DFT results

When a sheet of Sb4Se3Te3 is calculated with DFT (PBEsol) (remark: doubtful), the ionization energy is 4.89 eV.
We ran DFT (PBE) on an atomically thin sheet of Tl2ClI (+3% in-plane biaxial strain) (remark: doubtful) and found that its ionization energy is 5.35 eV.
We ran hybrid DFT (HSE06) on an atomically thin sheet of BiSb3S6 and found that its ionization energy is 6.16 eV.
When a sheet of SnBiSbTe4 (+1.5% biaxial strain in its plane) is calculated with PW91, the ionization energy is 5.23 eV.
When a sheet of Sn3Se4S2 is calculated with DFT (r2SCAN), the ionization energy is 6.49 eV.
When a sheet of WMoS4 is calculated with DFT (PBEsol), the ionization energy is 5.85 eV.
We ran DFT (PBEsol) on an atomically thin sheet of CAsH6F (remark: doubtful) and found that its ionization energy is 6.74 eV.
We ran DFT (PBEsol) on a sheet of CrBr3 and found that its ionization energy is 6.11 eV.